We ran PET-OMat-S (machine-learned potential) on GeNa6S (space group #187) and found that its mean atomic volume is 26.0 Å^3/atom. We ran DFT-r2SCAN on Rb6SbPTe8 (space group Amm2) and found that its ΔEf is -0.79 eV/atom. When NiAs-type MnTe (-2% biaxial strain in the (0001) plane) is calculated with PBE+rVV10L, the Fermi velocity averaged over the Fermi surface is 3.225 10⁵ m/s and the largest on-site spin moment is 3.895 μB. Measurements on unstrained MnTe (NiAs type, P63/mmc) find an ordered moment of 5 μB (for Mn). When ordered Ga0.5Al0.5N (space group #156) (P3m1 order with 50% unlike pairs) is calculated with SevenNet-0 (machine-learned potential), the E_rel (reference: P3m1 ordering, 33% unlike pairs) is 0.543 meV per atom.